DFT (LDA) gives ZrIrSb (space group F-43m) a me* of 0.39 m_e.

DFT-PBEsol predicts that rhombohedral Cd₂Li₂PAs (space group R3m, rhombohedral) (remark: doubtful: the gap is so narrow that the bands may be inverted) has a me* of 0.03 m_e.

DFT-PBEsol predicts that tetragonal AlMg₂AgO₄ (space group I-42m, tetragonal) has a me* of 0.32 m_e.

mBJ predicts that trigonal ZrBaAs₂O₈ (space group P-3m1, trigonal) (remark: doubtful) has a me* of 0.94 m_e.

DFT (LDA) predicts that Be2PdO4 (space group Cmmm) has a me* of 0.63 m_e.

DFT (r2SCAN) gives SrSe4 (space group C2/c) a me* of 0.40 m_e.

TASK predicts that rhombohedral TlCsBr₂ (space group R-3m, rhombohedral) has a me* of 0.60 m_e.

optB88-vdW predicts that cubic ZrBa₆S₈ (space group Fm-3m, cubic) has a me* of 0.59 m_e.

DFT (LDA) predicts that hexagonal YFrTe₂ (space group P6₃/mmc, hexagonal) has a me* of 0.42 m_e.

DFT-PBEsol predicts that tetragonal SnAl₄Sb₂Te (space group I-42m, tetragonal) has a me* of 0.37 m_e.

optB86b-vdW predicts that MgCdNb2S7 (space group C2) has a me* of 0.45 m_e.

DFT-PBEsol gives monoclinic SnSrSe₂ (space group Cm, monoclinic) (remark: doubtful: the gap is so narrow that the bands may be inverted) a me* of 0.13 m_e.

EV93 predicts that Sr4SbBr5 (space group C2/m) has a me* of 0.50 m_e.

PBEsol+U predicts that tetragonal ZnCdMg₂O₄ (space group P-42m, tetragonal) has a me* of 0.24 m_e.

DFT-PBEsol gives Sr2CdP2 (space group Cmc21) a me* of 0.16 m_e.

DFT-PBEsol gives rhombohedral Cu₃Rb₂KAs₂ (space group R-3m, rhombohedral) a me* of 0.43 m_e.

DFT (r2SCAN) gives orthorhombic Fe₃Ru₃ZrHf₂Si₃ (space group Imm2, orthorhombic) (remark: doubtful) a me* of 0.81 m_e.

DFT (r2SCAN) gives orthorhombic Si₆SnC₂Ge₃ (space group Fmm2, orthorhombic) a me* of 0.21 m_e.

DFT (r2SCAN) gives CaGa2Bi2O7 (space group R32) a me* of 0.90 m_e.

DFT (LDA) predicts that orthorhombic ordered Ga₀.₅Al₀.₅Se (space group Pnma, orthorhombic) has a me* of 0.40 m_e.

rVV10 predicts that monoclinic Ga₄In₂TeS₃Se₂ (space group Cm, monoclinic) has a me* of 0.20 m_e.

DFT-PBEsol predicts that trigonal W₂GaAlY₂O₁₂ (space group P-3, trigonal) has a me* of 1.04 m_e.

DFT-PBEsol predicts that monoclinic Cu₄Ca₂SeS₃ (space group Cm, monoclinic) has a me* of 0.17 m_e.

DFT-PBEsol predicts that rhombohedral Ca₄As₂HBr (space group R-3m, rhombohedral) has a me* of 0.62 m_e.

DFT-PBEsol predicts that trigonal BiMg₂CaAs (space group P3m1, trigonal) has a me* of 0.08 m_e.

DFT (r2SCAN) predicts that tetragonal SnSc₂MgN₄ (space group I-42m, tetragonal) has a me* of 0.35 m_e.

WC gives triclinic Ga₄SeSTe₄ (space group P1, triclinic) a me* of 0.21 m_e.

vdW-DF3-opt2 predicts that orthorhombic Zn₄CdMgSe₂Te₄ (space group C222, orthorhombic) has a me* of 0.09 m_e.

optB86b-vdW gives monoclinic NbTa₂LiO₈ (space group Cm, monoclinic) (remark: doubtful) a me* of 2.65 m_e.

DFT (r2SCAN) predicts that tetragonal Pd₂RbCs₃H₈ (space group P-4, tetragonal) has a me* of 1.10 m_e.

SOGGA gives Na2CdCl2Br2 (space group I4/mmm) a me* of 0.39 m_e.

DFT (r2SCAN) predicts that cubic ordered Li₃Sb₀.₂₅As₀.₇₅ (space group Pm-3m, cubic) has a me* of 0.38 m_e.